Simulation summary

Cl adatom on a freestanding MoSi2N4 monolayer; r2SCAN+rVV10 (remark: not checked against measurements); defect formation energy in the neutral charge state, with the chemical potential set by Cl2 gas -0.23 eV
an adatom of O on free-standing monolayer WSe2 (2H) under 2% biaxial tension; rev-vdW-DF2 (remark: the same atoms are lower as another defect; not checked against measurements); defect formation energy in the neutral charge state, with the chemical potential set by O2 gas 0.32 eV
substitutional Te on the Se site in freestanding GaSe monolayer; r2SCAN+rVV10 (remark: a lower bound, as the guest's own compounds aren't counted; not checked against measurements); neutral-state formation energy at Ga-rich chemical potentials, with solid tellurium as the Te source -0.62 eV; neutral-state formation energy at Se-rich chemical potentials, with solid tellurium as the Te source 0.64 eV
an adatom of P on free-standing monolayer 2H-MoS2; rev-vdW-DF2 (remark: the same atoms are lower as another defect; not checked against measurements); formation energy when neutral (from black P) 2.72 eV
N2 on S's site in free-standing monolayer 2H-WS2; r2SCAN+rVV10 (remark: the same atoms are lower as another defect; not checked against measurements); neutral formation energy from N2 gas and α-S 3.34 eV
tungsten ad-atom on a single freestanding sheet of 2H-phase MoTe2; hybrid DFT (HSE06) (remark: the same atoms are lower as another defect; not checked against measurements); E^f[D^0] with bcc W as the W reservoir 6.58 eV
Ni_Mo in free-standing monolayer 2H-MoSe2; r2SCAN+rVV10 (remark: a lower bound, as the guest's own compounds aren't counted; not checked against measurements); defect formation energy in the neutral charge state, Mo-rich limit, bulk fcc Ni as the Ni reservoir 3.77 eV; defect formation energy in the neutral charge state, Se-rich limit, bulk fcc Ni as the Ni reservoir 1.73 eV
Al adatom defect on a suspended 1T-PtSe2 monolayer; r2SCAN+rVV10 (remark: depends on the cell's size; the same atoms are lower as another defect; not checked against measurements); E_form (neutral, fcc Al reference) 1.17 eV
Na adatom on a freestanding InSe monolayer; hybrid DFT (HSE06) (remark: depends on the cell's size; not checked against measurements); E^f[D^0] with bcc Na as the Na reservoir -0.27 eV
Ta_Zr in free-standing monolayer 1T-ZrS2; r2SCAN+rVV10 (remark: not checked against measurements); formation energy when neutral (from bcc Ta and hcp Zr) 2.32 eV
Si on B's site beside a vacancy of N in free-standing monolayer h-BN; rev-vdW-DF2 (remark: a lower bound, as the guest's own compounds aren't counted; not checked against measurements); E_form of the neutral defect, B-rich, Si reference: diamond-structure bulk 4.62 eV; E_form of the neutral defect, N-rich, Si reference: diamond-structure bulk 4.62 eV
Bi adatom defect on a suspended 1T-SnSe2 monolayer; r2SCAN+rVV10 (remark: depends on the cell's size; not checked against measurements); formation energy in the neutral charge state (μ_Bi from bulk Bi) 0.82 eV
C on S's site in free-standing monolayer 1T-SnS2; r2SCAN+rVV10 (remark: not checked against measurements); formation energy when neutral (from graphite and α-S) 5.06 eV
N_Se in free-standing monolayer Janus 2H-WSSe; r2SCAN+rVV10 (remark: not checked against measurements); formation energy of the neutral defect relative to gas-phase N2 and solid Se 0.99 eV
adatom of Au on free-standing puckered monolayer SnSe; r2SCAN+rVV10 (remark: not checked against measurements); E_form (neutral, fcc Au reference) 1.83 eV
adatom of Cl on free-standing puckered monolayer SnS; r2SCAN+rVV10 (remark: not checked against measurements); defect formation energy in the neutral charge state, with the chemical potential set by Cl2 gas -0.97 eV
Mn_Hf in free-standing monolayer 1T-HfS2; r2SCAN+rVV10 (remark: not checked against measurements); formation energy when neutral (from α-Mn and hcp Hf) 3.45 eV
H-for-P substitution in suspended monolayer black phosphorus; rev-vdW-DF2 (remark: not checked against measurements); formation energy when neutral (from H2 gas and black P) 0.86 eV; formation energy when neutral (with P from the monolayer itself and the rest from the elements) 0.97 eV
Ir on Pt's site beside a vacancy of S in free-standing monolayer 1T-PtS2; rev-vdW-DF2 (remark: not checked against measurements); formation energy when neutral (from fcc Ir, fcc Pt and α-S) 2.37 eV